Calculated properties

Task: estimate the GGA-PBEsol result for LiTiPd2 (Fm-3m).
Answer: atomic volume 14 A^3/atom

Q: What does r²SCAN give for V6OsSi (Pm-3)?
A: The volumetric mass density is 8.28 g/cm3, the atomization energy per atom is 5.54 eV/atom and the density of states at the Fermi level is 0.717 per eV per atom.

Q: What does r²SCAN give for Na2TiOBr4 (Imm2) (remark: without LO-TO splitting)?
A: The maximum zone-center phonon frequency (no LO-TO splitting) is 752 cm^-1.

Q: What does r²SCAN give for CBTSe (BaCu2SnSe4) (Ama2)?
A: The mh* along the heaviest direction is 5.65 m_0, the energy separation between the highest and second-highest valence bands at the VBM k-point is 0.30 eV, the minimum energy separation to the next conduction band for states near the CBM is 0.63 eV, the minimum splitting between the top two valence bands near the VBM is 0.00 eV, the magnitude of the exchange splitting of the conduction band edge is 0.00 eV and the depth of the highest opposite-spin valence state below the valence band maximum is 0.00 eV.

Q: What does r2SCAN, averaged at 300 K give for Fe2Se3 (Cc)?
A: The direction-averaged hole mass is 1.25 m_0.

Q: What does HSE give for CoSbTe (P213)?
A: The calculated direct gap Eg^dir is 0.91 eV.

Task: estimate the HSE result for HgTh2N2Te2 (P-4m2).
Answer: calculated direct gap Eg^dir 1.36 eV and volumetric mass density 9.03 g/cm3

Q: What does r²SCAN give for Li2BaTiO4 (I-42m)?
A: The ΔHf is -2.9 eV/atom.

Q: What does r²SCAN give for Cu2SnS2 (P-3m1)?
A: The average electron effective mass is 0.16 m_0.

Q: What does r²SCAN give for hydrogen fluoride (HF) (Cmc21)?
A: The volumetric mass density is 1.92 g/cm3 and the ΔE vs. competing phases is -1606 meV/atom.
Experiment gives HF (Cmc21) a density of 1.66 g/cm³ (solid, 176 K).

Q: What does r²SCAN give for Cs3AlCl6 (Fm-3m)?
A: The atomic volume is 34 A^3/atom.

Q: What does r²SCAN give for SrYCuAs2 (R3m)?
A: The ΔHf is -1.3 eV/atom.

Task: estimate the phonons alone in PBEsol, at 300 K result for Rh3Sb (Pm-3m).
Answer: electron mean free path at 300 K 9.1 nm

Q: What does r2SCANh give for NaCaTi2VSiO10 (P1)?
A: The calculated direct gap Eg^dir is 4.23 eV and the volumetric mass density is 3.48 g/cm3.

Task: estimate the r2SCAN+rVV10 result for Y2SnTe5Se2 (Cmcm).
Answer: hyperbolic bandwidth 0.98 eV, chroma 15, CIE L* 81, a* value 0.00, b* color value (+ yellow, − blue) 15 and minimum ħω_p over polarizations 0.05 eV

Q: What does GGA-PBE give for La2RuAl3 (R-3m)?
A: The calculated electronic band gap is 0.0 eV.